Calculated properties

[r²SCAN+rVV10] methylated amorphous SiO2 (a model of SiOCH), with 2.8 Si-CH3 and 1.4 OH per nm², inhibitor layer of 1,2,4-triazole (bound by triazole + OH* → C2H2N3* + H2O), 1.45 nm² cell (remark: this method missed its lab check on layers' densities and losses; another form might fill its gaps; one patch of a glass that a learned potential made; the slab may have a lower form; this layer may not form): incremental reaction energy per molecule from 0 to 0.7 molecules per nm² = 0.35 eV, incremental reaction energy per molecule from 0.7 to 1.4 molecules per nm² = 1.58 eV
[BEEF-vdW on rev-vdW-DF2 geometries] clean Cu(111), ordered monolayer of the thiol C12H10S (R-SH → RS* + ½ H2, R = biphenyl-4-yl) (remark: not checked against measurements; without the metal adatoms that real thiolates bind; a small difference, which magnifies errors): ΔE per added molecule (3.64 → 4.55 molecules/nm², ΔE < 0 favorable) = -0.8 eV, ΔE per added molecule (4.55 → 5.21 molecules/nm², ΔE < 0 favorable) = 4.1 eV
[BEEF-vdW on rev-vdW-DF2 geometries] unmodified HfO2(001) in the monoclinic phase, ordered monolayer of the phosphonic acid C11H25O3P (R-PO(OH)2 → RPO3H* + H*, R = undecyl, H* on a surface anion) (remark: not checked against measurements; a small difference, which magnifies errors; at one density or more, includes a rearrangement of the surface; at one density or more, protons moved, so the layer isn't quite the equation's product): ΔE per added molecule (2.53 → 3.79 molecules/nm², ΔE < 0 favorable) = -2.7 eV
[RPBE//r²SCAN+rVV10] bare Ru(0001), inhibitor layer of pyridine (bound by pyridine → pyridine*), 1.57 nm² cell (remark: r2SCAN+rVV10 missed its lab check on layers' densities and losses): incremental reaction energy per molecule from 0 to 0.6 molecules per nm² = -0.68 eV, incremental reaction energy per molecule from 0.6 to 1.3 molecules per nm² = -0.44 eV, incremental reaction energy per molecule from 1.3 to 1.9 molecules per nm² = -0.21 eV, incremental reaction energy per molecule from 1.9 to 2.5 molecules per nm² = 0.25 eV, incremental reaction energy per molecule from 2.5 to 3.2 molecules per nm² = 0.04 eV